DFT results

a-SiO₂ (4.1 OH/nm²), reaction O-H* + Ru(cymene)(chd) → O-Ru(chd)(cymene·H)* (Ru(cymene)(chd) = (1,3-cyclohexadiene)(p-cymene)ruthenium) at a full inhibitor layer of acetic acid (bound by AcOH + OH* → C2H3O2* + H2O; 3.4 per nm²), less one molecule per cell,, 1.45 nm² cell by r2SCAN+rVV10 (remark: not checked against measurements; an unconfirmed saddle; one patch of a glass that a learned potential made; the slab has a lower form) → transition-state energy referenced to the reactants at infinite separation 1.11 eV, activation energy from the adsorbed state 2.04 eV, E_TS(inhibited) − E_TS(uninhibited), each at its best site 0.83 eV